Simulation summary

Crystal	Space group	Functional	Result
Ba3PtIn3Sn2	No. 189	r²SCAN	DOS at the Fermi level 0.56 per eV per atom
Zn5Ga4	No. 139	r²SCAN	spectral extent of optical hyperbolicity 0.00 eV; mean ε2 over 800–2500 nm (interband only, no Drude term) 62
NaTlOsF6	No. 149	r²SCAN	number of electrons in occupied 6s states per Tl atom 1.9; DOS-weighted average of E − E_VBM over occupied Tl 6s states -3.94 eV; number of electrons in occupied 6p states per Tl atom 0.3; DOS-weighted average of E − E_VBM over occupied Tl 6p states -5.87 eV; number of electrons in occupied 5d states per Os atom 5.4; DOS-weighted average of E − E_VBM over occupied Os 5d states -4.00 eV
BaSn6Te8	P-3	r2SCAN+rVV10	nearest-neighbour Sn–Te distance 2.96 Å; nearest-neighbour Ba–Te distance 3.56 Å